Calculated properties

1. (001)-oriented monoclinic HfO<sub>2</sub> with an aminated surface of 3.8 NH<sub>2</sub> bridges and 3.8 OH bridges per nm², MoF6 adsorbed, 1.06 nm² cell: r²SCAN+rVV10 (remark: includes a surface proton's move; the slab has a lower form) change in the cell's dipole moment on adsorption (positive if its positive end points outward) -0.71 e Å, zero-point correction to the adsorption energy 0.06 eV, harmonic entropy of adsorption (250 °C, 1 bar) -187 J/(mol K)
2. pristine TiN(100), reaction [C4H9S]* + GaCl3 → Cl* + [C4H9S]GaCl2 at a full inhibitor layer of butanethiol (bound by BuSH → C4H9S* + ½ H2; 5.6 per nm²), 1.78 nm² cell, gas at 10 Pa: transition-state theory on rev-vdW-DF2//r²SCAN+rVV10 (remark: not checked against measurements; from a constrained structure, not a true saddle; the reference layer relaxed to a lower form; the top may be a constrained point on the way into the layer; with estimated vibrations) Arrhenius activation energy of the reaction from the adsorbed state (250 °C) 1.56 eV, log10 of the rate constant of the reaction from the adsorbed state in s⁻¹ (250 °C) -3.0, log10 of the reaction probability per collision (250 °C) -17.1
3. a-SiO<sub>2</sub> (4.1 OH/nm²), reaction O-[C3H9Si]* + Co(iPr-amd)2 → O-Co(iPr-amd)* + [C3H9Si]iPr-amd (Co(iPr-amd)2 = bis(N,N'-diisopropylacetamidinato)cobalt) at a full inhibitor layer of (dimethylamino)trimethylsilane (bound by SiMe3(NMe2) + H* → SiC3H9* + C2H7N; 2.8 per nm²), 1.45 nm² cell: r²SCAN+rVV10 (remark: not checked against measurements; a higher saddle may lie on the way; from a constrained structure, not a true saddle; one patch of a glass that a learned potential made; the slab has a lower form) transition-state energy (relative to the separated reactants) 2.03 eV, activation barrier (from the adsorbed state) 2.83 eV
4. bare Ru(10-10), reaction MoO2Cl2 → MoO2Cl* + Cl* at a full inhibitor layer of (dimethylamino)trimethylsilane (bound by SiMe3(NMe2) → SiC5H14N* + ½ H2; 2.2 per nm²), 0.92 nm² cell: optB88-vdW//r²SCAN+rVV10 (remark: not checked against measurements; its electronic state is in doubt; r2SCAN+rVV10's magnetism here may be an artefact) transition-state energy (relative to the separated reactants) -3.31 eV, activation barrier (from the adsorbed state) 0.15 eV, reaction energy (from the separated reactants to the adsorbed products) -3.55 eV